Bi$_2$CuO$_2$Br$_3$ (Cmcm)
functional: vdW-DF3-opt2
volume per atom: 21.9 Å^3/atom

intermetallic Gd$_3$Sn (Pm-3m)
functional: DFT-r2SCAN
maximum on-site magnetic moment: 7.64 μB
magnetic polarization J: 2.39 T
absolute spin polarisation at the Fermi level: 46 %
E(lowest non-FM order) − E(FM): 50.5 meV per magnetic atom

Tl$_3$OBr (Pm-3m)
functional: r2SCAN+rVV10
density: 8.45 g/cm³
cohesive energy of the solid: 2.79 eV/atom
total DOS at the Fermi energy: 0.321 per eV per atom

CsTl2LaO5 (P4/mmm)
functional: DFT-r2SCAN
total magnetic moment per atom: 0.00 μ_B/atom